DFT results

When Sc2RuFeO6 (P4/mmm) is calculated with MS2 (remark: doubtful: the run may have ended in a false, metastable or unconverged electronic or spin state), the mean density of states in a window of roughly ±0.2 eV centred on EF is 0.549 states/eV per atom, the spin polarisation near the Fermi level is -94.20 % and the largest single-site spin moment (m_max) is 1.066 μB. When TiCo (Pm-3m) (-3.6% uniaxial strain along [111]) is calculated with WC, the mean density of states in a window of roughly ±0.2 eV centred on EF is 1.169 states/eV per atom, the average band velocity magnitude at EF is 3.189 10⁵ m/s, the spin polarisation near the Fermi level is 7.55 %, the elastic strain energy is 0.785 meV atom⁻¹ and the σ_uniaxial (tensile > 0) is -7.293 GPa. When AsAuSr (P-6m2) (-1.2% biaxial strain in the (0001) plane) is calculated with PBEsol, the mean density of states in a window of roughly ±0.2 eV centred on EF is 0.281 states/eV per atom, the average band velocity magnitude at EF is 4.012 10⁵ m/s, the elastic strain energy is 4.510 meV atom⁻¹ and the average of the two in-plane principal stresses (tension taken as positive) is -2.448 GPa. When HfZrNi2Si4 (P4mm) (at 2 GPa) is calculated with PBEsol, the mean density of states in a window of roughly ±0.2 eV centred on EF is 0.603 states/eV per atom. We ran r2SCAN on TaW7 (C2/m) (+0.8% uniaxial strain along [100]) and found that its mean density of states in a window of roughly ±0.2 eV centred on EF is 0.351 states/eV per atom, its elastic strain energy is 1.120 meV atom⁻¹ and its σ_uniaxial (tensile > 0) is 2.817 GPa. We ran SCAN+rVV10 on Al5Cu4Rh (C2/m) and found that its mean density of states in a window of roughly ±0.2 eV centred on EF is 0.265 states/eV per atom. We ran HSE06 on MnPd6Ta (P4/mmm) (at 15 GPa) and found that its mean density of states in a window of roughly ±0.2 eV centred on EF is 0.206 states/eV per atom, its spin polarisation near the Fermi level is 15.91 % and its largest single-site spin moment (m_max) is 4.414 μB. When Mg4PdAu2 (R-3m) is calculated with PBEsol, the mean density of states in a window of roughly ±0.2 eV centred on EF is 0.322 states/eV per atom. We ran PBEsol+SOC on GdIn4 (P21/m) and found that its mean density of states in a window of roughly ±0.2 eV centred on EF is 0.599 states/eV per atom, its largest single-site spin moment (m_max) is 6.766 μB and its maximum absolute site-resolved orbital moment m_orb is 0.089 μB. When Hf4Ta3 (I4/mmm) is calculated with HSE06, the mean density of states in a window of roughly ±0.2 eV centred on EF is 1.208 states/eV per atom. When AgMg2SiSr (I4mm) is calculated with PBEsol, the mean density of states in a window of roughly ±0.2 eV centred on EF is 0.406 states/eV per atom. When Fe2Ni4PdPt (P4/mmm) is calculated with PBEsol, the mean density of states in a window of roughly ±0.2 eV centred on EF is 0.807 states/eV per atom, the spin polarisation near the Fermi level is -60.33 %, the largest single-site spin moment (m_max) is 3.014 μB, the magnetocrystalline anisotropy energy E_MCA (positive favors an easy axis) is 0.031 meV atom⁻¹, the volumetric magnetocrystalline anisotropy Kmc (positive for easy axis, negative for easy plane) is 0.424 MJ/m³ and the orbital magnetic moment μL of the most magnetic species is 0.066 μB.